At the HSE06 + transition-state theory with a kT/h prefactor level, missing O atom near the interface of amorphous SiO2 with amorphous InGaZnO4, atomistic model 2 (2.3 Å into the amorphous InGaZnO4 from interface 1, total charge +2, reaction: H in the O vacancy + H on a nearby anion → the vacancy + H2) (remark: one path at one site in one model; an end point may not be fully relaxed; may include a change elsewhere in the stack; the path dips below its start; the reactants have a lower arrangement; no saddle lies above both ends; not checked against measurements) shows an order of magnitude, log10(k/s⁻¹), of the forward rate with zero-point vibrational energy correction at 125 °C of -0.1 and an order of magnitude, log10(k/s⁻¹), of the forward rate with zero-point vibrational energy correction at 400 °C of 5.4. According to r2SCAN + transition-state theory with a kT/h prefactor, oxygen vacancy near the GeO2/Ge(001) interface (0.6 Å into the amorphous GeO2 from interface 1, total charge 0, reaction: Ge-Ge + H2O → Ge-OH + H-Ge) (remark: one path at one site in one model; an end point may not be fully relaxed; may include a change elsewhere in the stack; the path dips below its start; not checked against measurements) has an order of magnitude, log10(k/s⁻¹), of the forward rate with zero-point vibrational energy correction at 125 °C of 6.5 and an order of magnitude, log10(k/s⁻¹), of the forward rate with zero-point vibrational energy correction at 400 °C of 9.4. At the RPBE + transition-state theory with a kT/h prefactor level, an O vacancy near the interface of HfO2/SiO2 on Si(001) (model 2) (0.8 Å into the amorphous SiO2 from interface 1, the upper (001) face of Si against SiO2, total charge 0, reaction: Si-Si + H2O → Si-OH + H-Si) (remark: one path at one site in one model; not checked against measurements) shows an order of magnitude, log10(k/s⁻¹), of the forward rate with zero-point vibrational energy correction at 125 °C of -2.1, an order of magnitude, log10(k/s⁻¹), of the forward rate with zero-point vibrational energy correction at 400 °C of 4.3, a log10 k_r (s⁻¹, ZPE-corrected, T = 125 °C) of -20.4 and a log10 k_r (s⁻¹, ZPE-corrected, T = 400 °C) of -6.6. According to HISS + transition-state theory with a kT/h prefactor, an O vacancy near the interface between monoclinic HfO2(001) and amorphous SiO2, HfO2 on top (1.5 Å into the monoclinic HfO2 from interface 1, total charge +1, reaction: H in the O vacancy → the vacancy + H on a nearby anion) (remark: one path at one site in one model; not checked against measurements) has an order of magnitude, log10(k/s⁻¹), of the forward rate with zero-point vibrational energy correction at 125 °C of -18.5, an order of magnitude, log10(k/s⁻¹), of the forward rate with zero-point vibrational energy correction at 400 °C of -5.5, a log10 k_r (s⁻¹, ZPE-corrected, T = 125 °C) of 6.3 and a log10 k_r (s⁻¹, ZPE-corrected, T = 400 °C) of 9.2. According to HISS + transition-state theory with a kT/h prefactor, an O vacancy near the interface of Al2O3 on Ga-terminated GaAs(001) (5.8 Å into the amorphous Al2O3 from interface 1, the upper cation-terminated (001) face of GaAs against Al2O3, total charge +1, reaction: H in the O vacancy → the vacancy + H on a nearby anion) (remark: one path at one site in one model; an end point may not be fully relaxed; not checked against measurements) has an order of magnitude, log10(k/s⁻¹), of the forward rate with zero-point vibrational energy correction at 125 °C of -17.6, an order of magnitude, log10(k/s⁻¹), of the forward rate with zero-point vibrational energy correction at 400 °C of -4.9, a log10 k_r (s⁻¹, ZPE-corrected, T = 125 °C) of 9.6 and a log10 k_r (s⁻¹, ZPE-corrected, T = 400 °C) of 11.2. At the r2SCAN+rVV10 + transition-state theory with a kT/h prefactor level, a Si dangling bond (backed by three Si, a centre of the Pb family) near the interface of Si(110) surface covered with SiO2 (0.8 Å into the Si from interface 2, total charge 0, reaction: Si• + H2 → Si-H + H) (remark: one path at one site in one model; the released atom ends up bonded, not free; the same calculation in HSE06 missed its lab check) shows an order of magnitude, log10(k/s⁻¹), of the forward rate with zero-point vibrational energy correction at 125 °C of 1.5, an order of magnitude, log10(k/s⁻¹), of the forward rate with zero-point vibrational energy correction at 400 °C of 6.4, a log10 k_r (s⁻¹, ZPE-corrected, T = 125 °C) of 10.8 and a log10 k_r (s⁻¹, ZPE-corrected, T = 400 °C) of 11.9. At the RPBE + transition-state theory with a kT/h prefactor level, near-interface regular In–O bond, a-Al2O3 on a-InGaZnO4 (3.3 Å into the amorphous InGaZnO4 from interface 2, total charge 0, reaction: In-O + H2O → In-OH + H-O) (remark: one path at one site in one model; may include a change elsewhere in the stack; not checked against measurements) shows an order of magnitude, log10(k/s⁻¹), of the forward rate with zero-point vibrational energy correction at 125 °C of 6.6 and an order of magnitude, log10(k/s⁻¹), of the forward rate with zero-point vibrational energy correction at 400 °C of 9.4. According to r2SCAN + transition-state theory with a kT/h prefactor, a Si3≡C• dangling bond near the SiO2/4H-SiC(1-100) interface (0.2 Å into the 4H-SiC from interface 1, total charge 0, reaction: C• + H2 → C-H + H) (remark: one path at one site in one model; the same calculation in HSE06 missed its lab check) has an order of magnitude, log10(k/s⁻¹), of the forward rate with zero-point vibrational energy correction at 125 °C of 7.5, an order of magnitude, log10(k/s⁻¹), of the forward rate with zero-point vibrational energy correction at 400 °C of 9.9, a log10 k_r (s⁻¹, ZPE-corrected, T = 125 °C) of 8.8 and a log10 k_r (s⁻¹, ZPE-corrected, T = 400 °C) of 10.7.